First-principles data

Si<sub>2</sub>Se (space group P2<sub>1</sub>2<sub>1</sub>2, No. 18) was studied in r2SCAN+rVV10, where its volume equals 22.1 Å³/atom.

Within r2SCAN+rVV10, RuSb (space group Pnma, No. 62) is found to have an energy of formation of -0.16 eV/atom.